DFT results

r2SCAN+rVV10 run on WMoSeTe3 (P3m1), Bi substituting for Mo (site 1 of 2), 1 in 6 finished: substitutional energy = 3.99 eV